Computed values

otherwise adsorbate-free Si(001)-(2×1), reaction CH2* → CH* + H* (decomposition of an adsorbed fragment; the group's H moves to a surface Si atom that is bonded to its site) bridging neighbouring atoms of two dimers in one row (Si and Si), 2.36 nm² simulation cell by r²SCAN+rVV10 -> d(H–Si) at the TS (bond formed) 1.66 Å, d(C–H) at the TS (bond cleaved) 1.70 Å, lower bound on the imaginary mode frequency at the first-order saddle point 1214 1/cm